1. amorphous HfO2 on amorphous SiO2, Si atom (bonded to 3 O at 1.69 to 1.78 Å; 1.5 Å from the defect's centre; 2.1 Å into the amorphous SiO2 from the interface) at an O vacancy (charge -1; spin moment 1 μB; 3.1 Å into the amorphous SiO2 from the interface) in a stack: PBEsol ΔSCF on HSE06 geometries (remark: atoms' shifts narrowly missed their lab check; one small model of the interface; the frozen core made Si's shifts 12% too large in test molecules) final-state term of ΔEB(Si 2p) relative to the same atom in the defect-free model -0.74 eV